Computed values

Q: What does rev-vdW-DF2 give for MgZrN2 (space group I4_1/amd)?
A: The formation energy is -1.55 eV atom⁻¹.

Q: What does HSEsol give for Te2SeO7 (space group Pmn2_1)?
A: The formation energy is -0.87 eV atom⁻¹.

Task: estimate the HSE06 result for RaPb3O4 (space group P-62c).
Answer: formation energy -1.44 eV atom⁻¹

Task: estimate the r2SCAN result for Ti6C4As (space group P6_3/mmc).
Answer: formation energy -0.93 eV atom⁻¹

Task: estimate the HSE06+D3 result for Y2SeS2 (space group Immm).
Answer: formation energy -2.32 eV atom⁻¹

Task: estimate the r2SCAN result for Cu3PTe2S2 (space group Pmn21).
Answer: formation energy -0.12 eV atom⁻¹

Q: What does r2SCAN give for NdRhGe3 (space group I4mm)?
A: The formation energy is -0.73 eV atom⁻¹.

Task: estimate the r²SCAN+U result for CeNi(BO3)2 (space group R-3).
Answer: formation energy -2.70 eV atom⁻¹

Q: What does r²SCAN+rVV10 give for Y5InTe4 (space group I4/m)?
A: The formation energy is -1.41 eV atom⁻¹.

Q: What does r2SCAN give for MgSc2S3 (space group P-3m1)?
A: The formation energy is -1.95 eV atom⁻¹.

Q: What does r²SCAN+rVV10 give for PbReO4Cl (space group Pmn2_1)?
A: The formation energy is -1.71 eV atom⁻¹.

Task: estimate the r2SCAN result for Mn2Fe3Ge (space group I41/amd).
Answer: formation energy 0.00 eV atom⁻¹